We ran LAK on r2SCAN geometries on an H atom (neighbours Zn at 1.53 Å (which has 3 O), In at 2.39 Å (6 O); nearest O at 2.49 and 2.52 Å) at an O vacancy with one H 4.2 Å away (charge -1; as H on metal; the missing O was bonded to 2 In and 1 Zn; the metals nearest to the vacant site are In at 1.6 Å, In at 1.8 Å, Zn at 2.2 Å, Zn at 2.6 Å and In at 3.4 Å) in low-density amorphous InGaZnO4 (5.24 g/cm³) (remark: such values missed their lab check, which had only other elements; a learned potential made the glass; metals trap two of the electrons, and in HSE06 such forms are almost never as stable as charge +1) and found that its ²H C_Q is 0.079 MHz and its quadrupolar asymmetry is 0.13.